Simulation summary

rev-vdW-DF2 run on the reaction CH3CH(CH3)CH3* → CH3CH(CH2)CH3* + H* on Al/Cu-terminated θ-CuAl2(101) finished: r(C···H) of the scissile bond in the transition structure = 1.63 Å, imaginary frequency of the transition state (magnitude, rigid slab) = 947 cm⁻¹, net Bader charge of the adsorbate at the transition state = -0.56 e, ZPE difference between transition state and initial state = -0.18 eV
rev-vdW-DF2 run on the reaction CH3CH(CH3)C(CH3)CH3* → CH3C(CH3)C(CH3)CH3* + H* on Al/Ru-terminated RuAl(110) finished: r(C···H) of the scissile bond in the transition structure = 1.43 Å, imaginary frequency of the transition state (magnitude, rigid slab) = 475 cm⁻¹, net Bader charge of the adsorbate at the transition state = -0.26 e